DFT-LDA run on LuAuGe (space group P63mc), (11-20) surface, 6.5 Å film finished: average nearest-neighbour interatomic distance = 2.714 Å, slab thickness between the outermost nuclei = 4.887 Å, min. internuclear distance = 2.572 Å
GGA-PBEsol run on KNbS2 (space group P63/mmc), (11-20) surface, 3.4 Å film finished: average nearest-neighbour interatomic distance = 2.620 Å, slab thickness between the outermost nuclei = 2.747 Å, min. internuclear distance = 2.434 Å
DFT-LDA run on ZnHgCdS₃(0 1 0) (space group Imm2), 5.9 Å thin film finished: average nearest-neighbour interatomic distance = 2.375 Å, slab thickness between the outermost nuclei = 4.356 Å, min. internuclear distance = 2.269 Å
GGA-PBE run on m-HfO₂(0 0 1), 7.9 Å thin film (remark: doubtful: the cells may differ in a second way, such as a distortion that only some of them made, so their differences needn't come from the stated change) finished: average nearest-neighbour interatomic distance = 2.001 Å, slab thickness between the outermost nuclei = 7.278 Å, min. internuclear distance = 1.980 Å
GGA-PBE run on VCoSi (space group F-43m), (110) surface, 11.5 Å film finished: average nearest-neighbour interatomic distance = 2.294 Å, slab thickness between the outermost nuclei = 9.494 Å, min. internuclear distance = 2.250 Å
r²SCAN run on wurtzite HgTe (space group P63mc), (10-10) surface, 8.0 Å film finished: average nearest-neighbour interatomic distance = 2.774 Å, slab thickness between the outermost nuclei = 5.803 Å, min. internuclear distance = 2.733 Å
GGA-PBEsol run on Al₂SrSi₂(112̄0) (space group P3̄m1), 8.4 Å thin film finished: average nearest-neighbour interatomic distance = 2.601 Å, slab thickness between the outermost nuclei = 6.532 Å, min. internuclear distance = 2.438 Å
GGA-PBE run on GeSiC₂(112̄0) (space group R3m), 4.8 Å thin film finished: average nearest-neighbour interatomic distance = 1.677 Å, slab thickness between the outermost nuclei = 3.912 Å, min. internuclear distance = 1.341 Å
GGA-PBEsol run on CoMo₂(1 0 1) (space group I4/mcm), 9.2 Å thin film finished: average nearest-neighbour interatomic distance = 2.424 Å, slab thickness between the outermost nuclei = 7.582 Å, min. internuclear distance = 2.346 Å
GGA-PBEsol run on SnCuAg₂(1 0 0) (space group P2₁/m), 4.9 Å thin film finished: average nearest-neighbour interatomic distance = 2.684 Å, slab thickness between the outermost nuclei = 2.784 Å, min. internuclear distance = 2.639 Å
GGA-PBE run on PtAu (space group R-3m), (10-10) surface, 6.6 Å film finished: average nearest-neighbour interatomic distance = 2.755 Å, slab thickness between the outermost nuclei = 5.111 Å, min. internuclear distance = 2.697 Å
GGA-PBEsol run on MnCrNb₂P₂(1 0 0) (space group Pmn2₁), 5.3 Å thin film finished: average nearest-neighbour interatomic distance = 2.387 Å, slab thickness between the outermost nuclei = 3.717 Å, min. internuclear distance = 2.281 Å
GGA-PBEsol run on SrF2 (space group Pnma), (001) surface, 11.1 Å film finished: average nearest-neighbour interatomic distance = 2.408 Å, slab thickness between the outermost nuclei = 9.777 Å, min. internuclear distance = 2.374 Å
GGA-PBEsol run on vacancy-ordered double perovskite Cs₂TeCl₆(1 1 1), 6.0 Å thin film finished: average nearest-neighbour interatomic distance = 2.766 Å, slab thickness between the outermost nuclei = 2.907 Å, min. internuclear distance = 2.549 Å
r²SCAN run on MgHgTe₂(112̄0) (space group R3m), 6.9 Å thin film finished: average nearest-neighbour interatomic distance = 2.766 Å, slab thickness between the outermost nuclei = 5.078 Å, min. internuclear distance = 2.740 Å
GGA-PBEsol run on Bi₃Se₂S(112̄0) (space group P3̄m1), 9.0 Å thin film finished: average nearest-neighbour interatomic distance = 2.723 Å, slab thickness between the outermost nuclei = 7.377 Å, min. internuclear distance = 2.639 Å
GGA-PBEsol run on Ta₂Se(1 0 0) (space group P4/nmm), 8.4 Å thin film finished: average nearest-neighbour interatomic distance = 2.651 Å, slab thickness between the outermost nuclei = 7.067 Å, min. internuclear distance = 2.587 Å
GGA-PBE run on Ti₂SiGe(0 1 0) (space group C2/m), 7.3 Å thin film finished: average nearest-neighbour interatomic distance = 2.634 Å, slab thickness between the outermost nuclei = 5.904 Å, min. internuclear distance = 2.562 Å
GGA-PBE run on BiAlNiPd(1 0 0) (space group Pmn2₁), 8.3 Å thin film finished: average nearest-neighbour interatomic distance = 2.525 Å, slab thickness between the outermost nuclei = 6.617 Å, min. internuclear distance = 2.425 Å
GGA-PBE run on Pb₂W(112̄0) (space group P6₂22), 10.2 Å thin film finished: average nearest-neighbour interatomic distance = 2.770 Å, slab thickness between the outermost nuclei = 9.819 Å, min. internuclear distance = 2.339 Å
GGA-PBEsol run on BiScSb₂Te₆, nanosheet finished: average nearest-neighbour interatomic distance = 2.940 Å, thickness d from the bottommost to the topmost atom = 7.313 Å, a = 4.214 Å, unit cell dimension b = 7.366 Å, Bi–neighbour distance averaged over the 6 closest atoms = 3.122 Å, Sc–neighbour distance averaged over the 6 closest atoms = 2.937 Å
GGA-PBEsol run on TiCrC2 (space group R-3m), (11-20) surface, 8.8 Å film (remark: doubtful) finished: average nearest-neighbour interatomic distance = 1.980 Å, slab thickness between the outermost nuclei = 7.487 Å, min. internuclear distance = 1.858 Å
GGA-PBEsol run on LiC(0 1 0) (space group Immm), 9.6 Å thin film finished: average nearest-neighbour interatomic distance = 1.708 Å, slab thickness between the outermost nuclei = 8.220 Å, min. internuclear distance = 1.259 Å
GGA-PBE run on TiZrSi₂, slab model of the (100) surface, film thickness ~8 Å, plane indexed on the ordered lattice, Hf replacing the outermost Ti atoms finished: average nearest-neighbour interatomic distance = 2.526 Å, thickness d from the bottommost to the topmost atom = 5.788 Å, nearest-neighbour distance from a substitution site to the rest of the slab = 2.606 Å